SiH3(NiPr2) adsorbed on bare MgO(100), coverage 0.71 per nm², intact
functional: r2SCAN+rVV10
shortest H(adsorbate)-Mg(surface) bond length: 1.96 Å
shortest Si(adsorbate)-O(surface) bond length: 1.73 Å
largest Si-H bond length change, adsorbed minus free molecule: 0.090 Å
largest Si-N bond length change, adsorbed minus free molecule: 0.049 Å
largest C-N bond length change, adsorbed minus free molecule: 0.018 Å